Calculated properties

We ran r2SCAN on an O atom (bonded to 2 Ga and 1 Zn; 3.90 Å from the defect) at an O vacancy (charge 0; the missing O was bonded to 3 In; nearest metals In at 1.7 Å, In at 2.0 Å, In at 2.3 Å, Ga at 3.0 Å and Ga at 3.5 Å) in amorphous In-Ga-Zn oxide (In:Ga:Zn = 3:2:1) (remark: such values missed their lab check; a learned potential made the glass) and found that its C_Q (e²qQ/h) of ¹⁷O is 4.98 MHz and its EFG tensor asymmetry is 0.54.
We ran r2SCAN with semicore states on an O atom (bonded to 1 Ga and 3 Zn at 1.94 to 2.05 Å) in In-Ga-Zn oxide (amorphous, 2:1:3 metal atomic ratio) (pristine, quenched model 5) (remark: such values missed their lab check; a learned potential made the glass) and found that its C_Q (e²qQ/h) of ¹⁷O is -2.23 MHz.
When O-site N next to the Li interstitial (N_O–Li_i) in wurtzite ZnO (charge +1, spin 1/2, about Cs symmetry, nucleus: Li with 3 O at 1.92 to 1.94 Å and 6 Zn at 2.38 to 2.48 Å, part of the defect, 2.45 Å from the atom with the most spin) is calculated with PBEsol on HSE06 geometries, the isotropic HFCC of ⁷Li is -1.63 MHz, the ⁷Li dipolar hyperfine coupling T (A∥ = a_iso + 2T) is 1.00 MHz, the ⁷Li quadrupole coupling constant (QCC) is -0.14 MHz and the Voronoi atomic spin population ρ is -0.001 electrons.
When the band of the Si-O stretch of O bonded to Hf and Si (one mode per cell) at the reacting site after the step HfCl4 → HfCl3* + Cl* on clean low-quartz SiO2(0001) terminated by siloxane bridges (cell covering 1.4 square nanometres) is calculated with rev-vdW-DF2 (remark: such values missed their lab check in r2SCAN+rVV10; the product may have lower forms), the harmonic normal-mode frequency is 983 cm-1.
We ran transition-state theory on r2SCAN+rVV10 on a gallium adatom on tungsten (100) (remark: this method missed its lab check on barriers; the slab's magnetism may be an artefact; the prefactor is assumed, and may be tenfold off) and found that its atomic exchange rate per path, adatom with surface atom, at 25 °C is 6.5e-23 s⁻¹, its atomic exchange rate per path, adatom with surface atom, at 100 °C is 6.7e-16 s⁻¹, its atomic exchange rate per path, adatom with surface atom, at 250 °C is 6.7e-08 s⁻¹ and its atomic exchange rate per path, adatom with surface atom, at 400 °C is 0.0018 s⁻¹.
When a shorted capacitor of tetragonal (P4mm) PbZr0.5Ti0.5O3 (001) between Rh(001) electrodes (17 cation planes thick, ending in PbO, ordered alloy, fcc Rh strained to fit the film, single domain) is calculated with TASK on r2SCAN+rVV10 geometries (remark: the same calculation in HSE06 missed its lab check; the electrode is strained by up to 6.0%; an interface reacted), the electron injection barrier at the electrode from which the polarization points away is 1.40 eV, the electron barrier Φ_e at the interface with positive bound polarization charge is 1.46 eV, the hole SBH at the interface on the tail side of the polarization vector is 2.00 eV and the φ_Bp at the interface where P points from the film into the electrode is 1.95 eV.
When an O atom (bonded to 1 In, 1 Ga and 1 Zn; 3.60 Å from the defect) at interstitial H (charge -1; as H on metal; nearest metals Zn at 1.6 Å, Ga at 1.7 Å, Zn at 3.0 Å, Ga at 3.2 Å and In at 3.3 Å) in amorphous InGaZnO4 (cooled at 3 K/ps) is calculated with HSE06 on r2SCAN geometries (remark: such values missed their lab check; a learned potential made the glass; usually not the lowest form at this charge), the C_Q (e²qQ/h) of ¹⁷O is 5.33 MHz.
When the reaction Si-H* + Ta(OEt)5 → Si-Ta(OEt)4* + EtOH (ligand exchange on a hydrogen-ended surface) on H/Si(100)-(2×1) with one H at each end of every dimer (calculated in a cell of 1.18 square nanometers) is calculated with HSE06-D3(BJ)//r2SCAN+rVV10 with a ωB97M-V cluster correction (remark: not checked against measurements; crowded by its periodic images), the energy barrier relative to the adsorbed reactants is 1.22 eV, the barrier height measured from the separated reactants is 0.27 eV and the E_a,rev (from adsorbed products) is 0.58 eV.
When Zr-site Al next to a vacancy on the O sublattice (Al_Zr–V_O) in monoclinic ZrO2 in P21/c (charge 0, spin 1/2, on the O site with 3 Zr at a mean 2.09 Å, about C1 symmetry, nucleus: Zr with 6 O at 2.04 to 2.29 Å, 3.45 Å from the atom with the most spin) is calculated with HSE06, the Voronoi atomic spin population ρ is 0.254 electrons, the N_s↑ − N_s↓ in the atom's PAW sphere is 0.021 electrons, the p-projected spin magnetization within the atom's PAW sphere is 0.005 electrons, the d-projected spin magnetization within the atom's PAW sphere is 0.106 electrons and the f-electron spin density integrated over the atomic PAW sphere is 0.001 electrons.
When a Ga dangling-bond centre with two As and one O neighbours near the interface of Al2O3 and cation-terminated In0.5Ga0.5As(001) (0.5 Å into the In0.5Ga0.5As from interface 1, the upper cation-terminated (001) face of In0.5Ga0.5As against Al2O3, total charge 0, reaction: Ga-H + H2O → Ga-OH + H2) is calculated with r2SCAN + transition-state theory with a kT/h prefactor (remark: one path at one site in one model; not checked against measurements), the base-10 logarithm of the zero-point-corrected forward rate in s⁻¹ at 125 °C is -0.5 and the base-10 logarithm of the zero-point-corrected forward rate in s⁻¹ at 400 °C is 5.2.
We ran ωB97X-D3(BJ) on the product complex of the gas-phase ligand exchange Mo(CH3)3F3 + Al(CH3)3 → Mo(CH3)4F2 + Al(CH3)2F (singlet) and found that its r_Mo–F (bond cleaved in the reaction) is 2.20 Å, its Mayer bond order for the molybdenum–fluorine bond that undergoes cleavage in the reaction is 0.35, its r_Al–C (bond cleaved in the reaction) is 3.36 Å, its Mayer bond order for the aluminum–carbon bond that undergoes cleavage in the reaction is 0.00, its separation of the molybdenum and carbon atoms between which the reaction forms a bond is 2.14 Å and its Mayer bond index of the Mo-C bond that the reaction creates is 1.13.
When Zn2SnO4 (P4122) with 3.12% of the Zn atoms replaced by W (7.7×10²⁰ cm⁻³) (neutral charge state, periodic dopant images, 6 O nearest neighbours, cell held at the pristine r2SCAN lattice, site symmetry 2) is calculated with r2SCAN (remark: not checked against measurements), the average W nearest-neighbor distance is 2.121 Å, the shortest W nearest-neighbor distance is 2.097 Å, the length of the longest bond between tungsten and its nearest neighbours is 2.143 Å, the W displacement from the substitutional site is 0.07 Å, the total magnetic moment per dopant is 3 μ_B and the mean bond distance between the atom to be replaced and its first neighbours in the perfect host crystal is 2.123 Å.
We ran HSE06 ΔSCF on r2SCAN geometries on a Zn atom (with a share of the trapped electrons; neighbours O at 1.94 and 1.98 Å; nearest metal Ga at 2.43 Å; 1.22 Å from the defect) at an O vacancy with one H 3.9 Å away (charge -1; as H on metal; the missing O was bonded to 2 Ga and 1 Zn; the metals nearest to the vacant site are Zn at 1.2 Å, Ga at 1.8 Å, Ga at 2.2 Å, Zn at 3.1 Å and Zn at 3.6 Å) in In-Ga-Zn oxide (amorphous, 1:3:2 metal atomic ratio) (remark: not checked against measurements; a learned potential made the glass; metals trap two of the electrons, and in HSE06 such forms are almost never as stable as charge +1; includes a lasting rearrangement of the glass; without the cell's charged background, about 0.2 eV higher per unit of positive charge) and found that its ΔE_B(Zn 2p) with respect to the pristine-film Zn average is 0.35 eV.
When the reaction Sc(NMe2)3* → Sc vacancy + Sc(NMe2)3(g) at a top Sc atom (originally bonded to 5 F) on ScF3(100) at its fivefold site (1.62 nm² cell) is calculated with RPBE//r2SCAN+rVV10 (remark: not checked against measurements; a state may be metastable; includes a rearrangement of the surface; the vacancy's form may be peculiar to r2SCAN+rVV10), the etch product desorption energy is 2.96 eV.
We ran RPBE//rev-vdW-DF2 on Al(C2H5)(acac)* → Al(C2H5)* + acac* on the Al-terminated NiAl(100) surface (acac: acetylacetonate) (remark: this method puts whole depositions too far uphill) and found that its surface reaction energy ΔE, each adsorbate in its own cell is -0.23 eV.
When a Ga atom (with a share of the trapped electrons; neighbours O at 1.86, 1.90 and 1.94 Å; nearest metal Ga at 2.49 Å; 3.08 Å from the defect) at interstitial H (charge -1; as a hydroxyl; nearest metals Ga at 2.5 Å, Zn at 2.6 Å, Zn at 2.8 Å, Zn at 2.8 Å and Ga at 3.1 Å) in amorphous Ga-Zn oxide (Ga:Zn = 1:1) is calculated with r2SCAN (remark: such values missed their lab check; a learned potential made the glass; metals trap two of the electrons; includes a lasting rearrangement of the glass; the sign means little, as η is near 1), the ⁷¹Ga quadrupolar coupling constant C_Q is 15.1 MHz and the EFG tensor asymmetry is 0.78.